Calculated properties

crystal & symmetry & functional & remark & formation energy [eV per atom] \\
\hline
monoclinic Y₂SnTe₄ & C2/m & DFT (PBEsol) & - & -1.05 \\
rhombohedral Sn₂Si₇C & R3m & hybrid DFT (HSE06) & - & 0.25 \\
monoclinic HfTiNb₂Se₈ & C2/m & rev-vdW-DF2 & doubtful: it includes the strain energy of another functional's geometry & -1.01 \\
orthorhombic TaVAu₆ & Cmmm & DFT-LDA & - & 0.02 \\